Computed values

compound & space group & system & method & mean-field T_N from force-theorem exchange parameters [K] \\
\hline
MnPdGa₄ & P4₂/mmc & transition: Néel & PBE force theorem, mean field & 441 \\
Ti2Mn4Au3 & P4/nmm & transition: Néel & PBE force theorem, mean field & 1652 \\
Tl2MnPdF6 & P4/mmm & transition: Néel & PBE force theorem, mean field & 680 \\
SrVHO₂ & P4/mmm & transition: Néel & PBE force theorem, mean field & 414 \\